compound; space group; system; theory; bulk modulus [GPa]
BiCuSe2; R-3m; -; r2SCAN+rVV10; 75
As3Cs5K4; P-3m1; -; r2SCAN+rVV10; 17
CoP2W2; P-4m2; -; DFT-r2SCAN; 264
Ga2MgNi; Cmcm; -; DFT-r2SCAN; 95
Au2In3Pd; Cmcm; -; DFT-r2SCAN; 87
Ba2K2O12W3; C2; -; DFT-r2SCAN; 22
LaNi2Si; R-3m; -; DFT-PBE; 100
CrDyO4; I41/amd; -; DFT-PBE; 128
C2TiW; R-3m; -; DFT-PBE; 310
MgRuRhSb; P4/nmm; -; DFT-r2SCAN; 176
NaPd3Sr2Zn2; Cmcm; -; DFT-r2SCAN; 52
CuInY; P-62m; non-spin-polarized; DFT-r2SCAN; 83
V3Cr2B12; R-3m; -; DFT-r2SCAN; 246
RuV2; I4/mmm; -; DFT-r2SCAN; 253
Cd3Lu; Cmcm; -; DFT-r2SCAN; 66
HfMoTi; Imma; -; DFT-PBE; 147
Co2RhSn3; Cmmm; -; DFT-r2SCAN; 145
CeN2Si2V4; Cmmm; -; DFT-PBE; 181
CsIr2SbAs; P4/nmm; -; DFT-r2SCAN; 52
CaNaO3Sc; C2/m; -; DFT-r2SCAN; 119
KCd4Sb3; R-3m; -; r2SCAN+rVV10; 33
B2GaV2; Pmmn; -; DFT-r2SCAN; 208
AlCCr3; Pm-3m; -; DFT-r2SCAN; 160
CrCuO4; Cmcm; -; DFT-r2SCAN; 82